the (100) Sr2MgWO6 surface (I4/m) (film 8.3 angstroms in thickness) was studied in r²SCAN, where its ionisation energy equals 5.53 eV.